First-principles data

crystal, case, method, electron work function [eV]
InPbClI2, "Te substituting for I in a sheet, 8.33% Te", DFT-PBEsol, 4.73